Crystal & Space group & Method & Formation energy referenced to the F$\bar{4}$3m phases of AlN and GaN [meV/atom] \\
\hline
AlGa7N8 & F-43m & SevenNet-l3i5 (machine-learned potential) & -1.882 \\